Computed values

r²SCAN predicts that the (101) surface of Ti3GaN [P4/mbm] (13.5 Å film) has a DOS near EF (about ±0.2 eV) of 0.826 states/eV per atom.